Simulation summary

* Ru(0001)-p(2×2)-O (θ = 1/4, hcp sites), surface Ru atom (bonded to H, O and 9 Ru, and to Si of the adsorbate; 1.0 Å below the adsorbate-free surface's top heavy atom; one of 2 alike) beside reacted SiH4 (split into SiH2 (on Ru) and 2 × H (on Ru)), coverage 0.99 per nm²: r2SCAN+rVV10 (remark: other products may be lower) interatomic distance between bonded Ru and H atoms 1.79 Å, interatomic distance between bonded Ru and O atoms 2.06 Å, shortest Ru–Ru bond length 2.67 Å, largest bond length d(Ru–Ru) 2.80 Å, surface–adsorbate Ru–Si bond length 2.33 Å